| compound | system | functional | remark | result |
|---|---|---|---|---|
| gaseous Hf(NMe2)(OH)2⁺ | singlet, cation of: (dimethylamido)dihydroxohafnium | ωB97X-D3(BJ) | - | Hf-N distance 1.966 Å; Hf-O distance (center to ligand) 1.891 Å; N-Hf-O angle 111 degrees; O-Hf-O angle 123 degrees |
| the aqueous cleavage of the Si-N bond of Si(OH)3-NHBH2 (a cluster model of SiBN) by HF with H3O⁺ | 3 further explicit waters, etchant at 1 mol/L, its parts already together, associative path | r2SCAN-D4/SMD//B3LYP-D4 | this method missed its lab check; ωB97M-V's Si-N barriers are far below those from measured etch rates | Gibbs energy barrier at 25 °C (largest rise from the reactants or any minimum reached first) 57.6 kJ/mol; log10 of the Eyring rate per bond in s⁻¹ (25 °C, 1 mol/L of preassociated etchant) 2.7 |